α-cristobalite SiO2(101) slab with 4.9 single Si–OH groups per square nanometer of surface, reaction Sn-O-H* + ZrCl4 → Sn-O-ZrCl3* + HCl (next cycle's ligand exchange; following O-H* + SnCl4 → O-SnCl3* + HCl and then O-SnCl3* + H2O → O-SnCl2(OH)* + HCl and then O-SnCl2(OH)* + H2O → O-SnCl(OH)2* + HCl and then O-SnCl(OH)2* + H2O → O-Sn(OH)3* + HCl; the grafted Sn is bonded to one O and one OH of the surface), slab area 1.63 nm² per cell by HSE06-D3(BJ)//r2SCAN+rVV10 with a ωB97M-V cluster correction (remark: not checked against measurements; includes a rearrangement of the surface; the starting surface has a lower form) => reactant adsorption energy (negative if bound) -1.97 eV